## AlGa2BN4 in Pm, neutral Al antisite on the Ga site (site 2 of 2), 32-atom cell, μi = μi(pure element)
LAK results
remark: doubtful: it includes the strain energy of another functional's geometry
E_form: -1.88 eV